First-principles data

At the r²SCAN+D3(BJ) level, GaAlAs2 [No. 156] (biaxial ε_∥ = +0.5%, (0001) plane) shows a calculated energy gap of 1.20 eV.

At the rMS-RPBEl level, Pd [Fm-3m] (+0.75% biaxial strain in the (111) plane) shows a calculated energy gap of 0.00 eV. As measured, unstrained Pd (Fm-3m) has a band gap of 0 eV (a metal, no gap).

According to GW (G0W0 from r²SCAN), In4GaBP6 [C222] (on the lattice of In4GaBAs6) has a calculated energy gap of 0.74 eV.

At the HSE06 level, AgCuAl2Te4 [No. 82] shows a calculated energy gap of 2.07 eV.

At the HSE06 level, cubic perovskite BaMoO3 ((001) in-plane biaxial strain of +3.6%, no out-of-plane cell relaxation) shows a calculated energy gap of 0.00 eV.

At the HSE12s+SOC level, Pb8SSe3Te4 [No. 166] shows a calculated energy gap of 0.18 eV.

At the PBEsol level, Li2RaGeSe4 [I-42m] (+1.6% biaxial strain in the (001) plane) shows a calculated energy gap of 1.33 eV.

At the evGW0@r²SCAN level, SnSi5C6 [No. 157] shows a calculated energy gap of 3.20 eV.

According to r²SCAN+rVV10, Zn3As2O8 [No. 2] has a calculated energy gap of 2.76 eV.

At the r²SCAN level, Al6P2As3Sb [No. 156] shows a calculated energy gap of 0.82 eV.

At the HSE06 level, La3CuSnSe7 [P63] (-1.2% biaxial strain in the (0001) plane) shows a calculated energy gap of 2.14 eV.

At the WC level, CuBiS2 [Pnma] shows a calculated energy gap of 0.54 eV. When it is measured, the band gap is 1.65 eV.